Simulation summary

ZrTiSi in P4/nmm / r²SCAN / crystallographic density D<sub>x</sub>: 5.22 g cm⁻³ / energy above the convex hull of competing phases: 9 meV atom⁻¹ / energy of cohesion: 5.85 eV/atom / DOS at E<sub>F</sub>: 0.47 per eV per atom
ZnSe in P-3m1 / r²SCAN / flatness of the minimum-surface-energy crystal shape: 1 / elongation ratio of the Wulff shape: 2.74
CoCu<sub>21</sub>Ge<sub>3</sub> in Cmcm, (110) surface / learned potential, on a structure that it relaxed and DFT didn't / H adsorption energy from a machine-learned potential (geometry optimized with that potential, not DFT): -0.43 eV / MLIP adsorption energy of OH at the MLIP-relaxed geometry, without DFT relaxation: -0.10 eV / H adsorption energy minus OH adsorption energy from a machine-learned potential (geometry optimised with that potential, not DFT): -0.33 eV
Ca<sub>3</sub>(PO<sub>4</sub>)<sub>2</sub> (tricalcium phosphate) in R-3m, gold interstitial (Au<sub>i</sub>) / the study of a defect (r2SCAN, against HSE06's band edges) / E<sub>form</sub> (mid-gap Fermi level, growth conditions favoring the defect): 6.03 eV / formation energy of interstitial Au at mid-gap, referenced to elemental Au: 6.03 eV
cubic perovskite rubidium calcium hydride / r²SCAN / crystallographic density D<sub>x</sub>: 2.32 g cm⁻³ / energy of cohesion: 2.46 eV/atom
Bi<sub>2</sub>Se<sub>2</sub>S in Pnma / r2SCAN+rVV10 / crystallographic density D<sub>x</sub>: 7.45 g cm⁻³ / energy above the convex hull of competing phases: 10 meV atom⁻¹ / energy of cohesion: 3.13 eV/atom
Ba2ZnWO6 in Fm-3m / HSE06 / calculated smallest direct gap: 4.64 eV / calculated E<sub>g</sub> (with SOC): 4.55 eV / crystallographic density D<sub>x</sub>: 7.68 g cm⁻³ / energy above the convex hull of competing phases: -4 meV atom⁻¹
SrSc<sub>2</sub>O<sub>4</sub> (strontium scandate) in Fd-3m / r²SCAN / magnetic moment per atom: 0.00 Bohr magnetons per atom
Fe<sub>4</sub>CoBi<sub>2</sub> in I4/mcm / r²SCAN / maximum magnetic moment on an individual atom: 2.94 μB / saturation magnetisation μ_0M_s: 1.27 T / absolute value of the spin polarization at E<sub>F</sub>: 61 % / energy advantage of parallel spin alignment over the best alternative arrangement: 9 meV per magnetic atom
YScGa4 in Imm2 / r²SCAN / modulus of rigidity: 56 GPa / E-modulus: 139 GPa
PtTlBi in F-43m / r2SCAN+rVV10 / magnetic moment per atom: 0.00 Bohr magnetons per atom
RbKHfO<sub>2</sub>(O<sub>2</sub>) in P2<sub>1</sub>/c / HSE06 / calculated band-gap energy: 5.46 eV
NiAg4O in R3m / r²SCAN / crystallographic density D<sub>x</sub>: 9.30 g cm⁻³ / energy above the convex hull of competing phases: 168 meV atom⁻¹ / energy of cohesion: 3.38 eV/atom / DOS at E<sub>F</sub>: 0.28 per eV per atom
Ta<sub>4</sub>Mo<sub>2</sub>Re<sub>2</sub>O<sub>23</sub> in R32 / G₀W₀@r2SCAN / bandgap calculated with G0W0: 2.92 eV
Cs2Mg2S3 in C2/m / r2SCAN+rVV10 / calculated band-gap energy: 2.92 eV
Ti7Al4Bi2 in P21/m / r²SCAN / crystallographic density D<sub>x</sub>: 5.80 g cm⁻³ / energy of cohesion: 4.32 eV/atom / DOS at E<sub>F</sub>: 0.538 per eV per atom
Ba<sub>3</sub>Sn<sub>2</sub>RuO<sub>9</sub> in P4/mmm, (001) surface / RPBE / E<sub>ad</sub> of H using RPBE: -0.74 eV
LaSCl (lanthanum sulfide chloride) in P4/nmm, (100) surface / r²SCAN / surface energy per unit area: 0.49 J m⁻²
příbramite (copper antimony diselenide) in Pnma / r2SCAN+rVV10 / crystallographic density D<sub>x</sub>: 6.05 g cm⁻³ / energy above the convex hull of competing phases: -10 meV atom⁻¹ / energy of cohesion: 3.32 eV/atom
Ca3(BO3)2 in R-3c / r2SCAN+U, scaled to measurement / Mn²⁺ emission energy (r2SCAN+U): 2.20 eV
CaP<sub>2</sub>O<sub>6</sub> (calcium metaphosphate) in C2/c / G₀W₀@r2SCAN / bandgap calculated with G0W0: 9.47 eV
LaTeCl in Pnma / r²SCAN / clamped-ion permittivity ε<sub>∞</sub> computed with the r2SCAN functional: 7.40
Cr<sub>17</sub>FeSi<sub>36</sub> in P4/mmm / r²SCAN / modulus of rigidity: 180 GPa / E-modulus: 421 GPa
Al4Mo2O9 in P-3c1 / r2SCAN+U / crystallographic density D<sub>x</sub>: 5.13 g cm⁻³ / energy above the convex hull of competing phases: 22 meV atom⁻¹